At the DFT (r2SCAN) level, BiCuSnS4 (Imma, No. 74) (at 300 K) shows a lattice thermal conductivity (a) of 1.6 W/(m K), a lattice thermal conductivity (b) of 1.6 W/(m K) and a lattice thermal conductivity (c) of 1.6 W/(m K).
At the r2SCAN with spin–orbit coupling level, electrons in hexagonal-diamond Ge (P63/mmc) (remark: The undoped crystal's own electrons and holes change the coefficient by 10 μV/K or more up to 10¹⁸ per cm³ at 300 K, up to 10¹⁹ at 600 K and up to 10¹⁹ at 900 K, and the second set's often at heavier doping and lower temperature too. Those values hang on the gap, and on giving electrons and holes the same relaxation time. r2SCAN can close a real gap. HSE06 gives these bands a gap of 0.29 eV) shows a highest power factor over relaxation time (300 K) of 23 ×10¹⁰ W/(m K² s), a highest power factor over relaxation time (600 K) of 71 ×10¹⁰ W/(m K² s) and a highest power factor over relaxation time (900 K) of 140 ×10¹⁰ W/(m K² s).
At the HSE06 with spin–orbit coupling level, holes in BaPdS2 (Cmcm, No. 63) shows a Seebeck coefficient at 300 K (doping 1e+18 per cm³) of 649 μV/K, a Seebeck coefficient at 300 K (doping 1e+19 per cm³) of 450 μV/K, a Seebeck coefficient at 300 K (doping 1e+20 per cm³) of 255 μV/K and a Seebeck coefficient at 300 K (doping 1e+21 per cm³) of 81 μV/K.
According to DFT (r2SCAN), Ba2Y3Si2O8F5 (Pba2, No. 32) (at 300 K) has a cubic forces at classical thermal displacements percent of harmonic of 15, a four phonon percent of heat carrying phonons scattering of 11 and a tunnelling percent of conductivity of 32.
At the DFT (r2SCAN) level, Rb2CaH4 (I4/mmm, No. 139) shows a highest polar longitudinal frequency of 1231 cm-1.
At the HSE06 with spin–orbit coupling level, electrons in ScNbSi2O8 (I-4m2, No. 119) shows a highest power factor over relaxation time (300 K) of 17 ×10¹⁰ W/(m K² s), a highest power factor over relaxation time (600 K) of 30 ×10¹⁰ W/(m K² s) and a highest power factor over relaxation time (900 K) of 34 ×10¹⁰ W/(m K² s).
According to DFT (r2SCAN), LaY3Sc4O12 (Pm, No. 6) (remark: signs depend on the cell's orientation) has a second-harmonic coefficient (d11) of 0.62 pm/V, a second-harmonic coefficient (d31) of -0.30 pm/V, a second-harmonic coefficient (d12) of -0.29 pm/V, a second-harmonic coefficient (d33) of 0.28 pm/V, a second-harmonic coefficient (d13) of 0.03 pm/V and a second-harmonic coefficient (d32) of 0.01 pm/V.
At the r2SCAN+U level, MgZnNiTi3O9 (P3) (at 600 K) shows a frequency below which heat is carried in 100 nm grains (50%) of 86 cm-1 and a frequency below which heat is carried in 100 nm grains (90%) of 251 cm-1.
According to hybrid DFT (HSE06), ε-gallium telluride has an electronic permittivity of 8.25, a refractive index of 2.87, a birefringence of 0.410, a reflectance below the gap of 0.234 and an electronic polarisability of 10.3 Å³ per formula unit. In the lab, GaTe (C2/m) shows an electronic permittivity of 6.2.
According to r2SCAN with spin–orbit coupling, electrons in Ba2Cu2TeSF2 (P4mm, No. 99) has a Seebeck coefficient at 900 K (doping 1e+18 per cm³) of -562 μV/K, a Seebeck coefficient at 900 K (doping 1e+19 per cm³) of -365 μV/K, a Seebeck coefficient at 900 K (doping 1e+20 per cm³) of -185 μV/K and a Seebeck coefficient at 900 K (doping 1e+21 per cm³) of -102 μV/K.
At the r2SCAN with spin–orbit coupling level, electrons in La3NbO7 (Cmcm) shows a Seebeck coefficient at 600 K (doping 1e+18 per cm³) of -727 μV/K, a Seebeck coefficient at 600 K (doping 1e+19 per cm³) of -528 μV/K, a Seebeck coefficient at 600 K (doping 1e+20 per cm³) of -330 μV/K and a Seebeck coefficient at 600 K (doping 1e+21 per cm³) of -132 μV/K.
According to DFT (r2SCAN), SrRhGa4 (Pmma) has a plasma energy of 4.0 eV, a root mean square Fermi speed of 0.68 ×10⁶ m/s, a states of both spins at Fermi level of 0.26 per eV per atom, an electron phonon coupling lambda of 0.45, a transport electron phonon coupling of 0.45 and a phonon energy below which half of the transport coupling lies of 12 meV.
According to DFT (r2SCAN), Cu2BeSnS4 (I-42m, No. 121) has a highest polar longitudinal frequency of 557 cm-1.
According to DFT (r2SCAN), Cs2Al2Sb2O7 (P-3m1) (at 300 K) has a median free path (heat carriers) of 21 nm, a median speed (heat carriers) of 2.1 km/s and a median lifetime (heat carriers) of 11 ps.
According to DFT (r2SCAN), zinc oxide (P6_3mc, No. 186) (remark: signs depend on the cell's orientation) has an ions' part of the Pockels coefficient (r33) of -0.54 pm/V, an ions' part of the Pockels coefficient (r13) of 0.08 pm/V and an ions' part of the Pockels coefficient (r51) of 0.19 pm/V.
According to DFT (r2SCAN), Nb2B3 (Cmcm) has a highest mode slope of 4.0 cm-1/GPa, a highest mode Gruneisen parameter of 1.46, a least Gruneisen parameter of modes from 50 cm-1 of 1.15 and a bulk modulus of 286 GPa.
According to DFT (r2SCAN), lithium oxide (P4_2/mnm, No. 136) (at 600 K) has a lattice thermal conductivity of 9.5 W/(m K), an isotopically pure lattice thermal conductivity of 9.6 W/(m K), a lattice thermal conductivity in 100 nm grains of 8.6 W/(m K), a lattice thermal diffusivity of 2.4 mm²/s, an isochoric heat capacity of 4.02 MJ/(m³ K) and a heat capacity weighted anharmonic linewidth percent of frequency of 4.2.
According to DFT (r2SCAN), chalcopyrite MgSnP2 has a largest shear thickness coupling k2 of 0.4 %, a largest clamped film e31f of 0.12 C/m² and a largest harvesting figure of 0.2 GPa.
At the DFT (r2SCAN) level, banalsite (Na2BaAl4Si4O16) (Iba2, No. 45) shows a rms displacement along one axis at 0 K (Na) of 0.068 Å, a rms displacement along one axis at 0 K (Ba) of 0.037 Å, a rms displacement along one axis at 0 K (Al) of 0.044 Å, a rms displacement along one axis at 0 K (Si) of 0.042 Å and a rms displacement along one axis at 0 K (O) of 0.059 Å.
At the DFT (r2SCAN) level, Nd2O2(O2) (C2/m, No. 12) shows a rms displacement at 298 K (Nd, a) of 0.065 Å, a rms displacement at 298 K (Nd, b) of 0.065 Å, a rms displacement at 298 K (Nd, c) of 0.065 Å, a rms displacement at 298 K (O, a) of 0.080 Å, a rms displacement at 298 K (O, b) of 0.082 Å and a rms displacement at 298 K (O, c) of 0.081 Å.
At the DFT (r2SCAN) level, IrIn3 (Pnma, No. 62) (at 600 K) shows a frequency below which heat is carried (50%) of 36 cm-1 and a frequency below which heat is carried (90%) of 96 cm-1.
At the r2SCAN with spin–orbit coupling level, electrons in InSiTe3 (C2/m, No. 12) (remark: The undoped crystal's own electrons and holes change the coefficient by 10 μV/K or more up to 10¹⁸ per cm³ at 600 K and up to 10¹⁹ at 900 K, and the second set's often at heavier doping and lower temperature too. Those values hang on the gap, and on giving electrons and holes the same relaxation time. r2SCAN usually makes a gap too narrow. HSE06 gives these bands a gap of 0.91 eV) shows a Seebeck coefficient at 900 K (doping 1e+18 per cm³) of -170 μV/K, a Seebeck coefficient at 900 K (doping 1e+19 per cm³) of -404 μV/K, a Seebeck coefficient at 900 K (doping 1e+20 per cm³) of -274 μV/K and a Seebeck coefficient at 900 K (doping 1e+21 per cm³) of -111 μV/K.
According to r2SCAN+rVV10, RbHf2Br9 (P2/c, No. 13) has a rms displacement at 298 K (Br, a) of 0.165 Å, a rms displacement at 298 K (Br, b) of 0.171 Å and a rms displacement at 298 K (Br, c) of 0.169 Å.
According to DFT (r2SCAN), NiScON (P4/mmm, No. 123) has a vibrational free energy (50 K) of 63 meV/atom, a vibrational free energy (100 K) of 62 meV/atom, a vibrational free energy (200 K) of 54 meV/atom, a vibrational free energy (298 K) of 39 meV/atom, a vibrational free energy (600 K) of -45 meV/atom and a vibrational free energy (1000 K) of -213 meV/atom.